Simulation summary

[r²SCAN+D3(BJ)] C5H10CdN4O4S2 [P2_12_12_1], at 4 GPa: longest distance from C to its first shell of neighbours = 1.323 Å, change in volume = -12.35 %